formula; space group; functional; harmonic CV per unit volume at 298 K from r2SCAN with a Hubbard U correction [MJ/(m³·K)]
Zn2VPO6; R3; derived from harmonic phonons (r2SCAN+U, with PBEsol+U's Born charges); 3.22